Calculations on Zn4S3O (No. 215) with PET-OMAD-S (machine-learned potential) yield a volume per atom of 17 Å3/atom. With LDA, we obtain for Al4PN3 (P-43m) a volume per atom of 12 Å3/atom.